With one-shot HSE06 on r²SCAN+rVV10 orbitals and geometries, we obtain for a freestanding (110)-oriented tetragonal HfO2 (P42/nmc) thin film with a thickness of 6 cation layers (indexed on a 3.6 × 3.6 × 5.2 Å cell, with 3 H2O taken up on each face per 26 Å² cell) (remark: the same calculation in r2SCAN+rVV10 missed its lab check) a specific surface energy (mean of both faces, relative to the crystal and free H2O at 0 K) of -0.40 J m⁻².

With r²SCAN+rVV10, we obtain for a freestanding Hf0.5Zr0.5O2 membrane with (100) faces and 5 cation layers, derived from the antipolar orthorhombic Pbca polymorph (indexed on a 10.0 × 5.2 × 5.1 Å cell, Hf and Zr in alternate planes, bare) (remark: not checked against measurements) a specific surface energy (mean of both faces) of 2.32 J m⁻², a ΔE_tot w.r.t. the bulk P21/c phase of 789.1 meV per cation, a parent-crystal ΔE vs. bulk monoclinic (P21/c) of 21.6 meV per cation and an abs. face-to-face vacuum-level offset of 0.30 eV.